Simulation summary

Compound	System	Method	Remark	Electric quadrupole coupling constant C_Q of the O-17 nucleus [MHz]	EFG tensor asymmetry
glassy InGaZnO$_{4}$	O atom (bonded to 1 In, 1 Ga and 1 Zn; to 1 In, 2 Ga and 1 Zn without the defect; 3.22 Å from the defect) at interstitial H (charge -1; as a hydroxyl; nearest metals Zn at 2.2 Å, Zn at 2.3 Å, Ga at 2.4 Å, In at 2.7 Å and In at 3.0 Å)	r2SCAN	such values missed their lab check; a learned potential made the glass; it may ionize in a larger cell; metals trap two of the electrons, and in HSE06 such forms are almost never as stable as charge +1; includes a lasting rearrangement of the glass	-4.01	0.71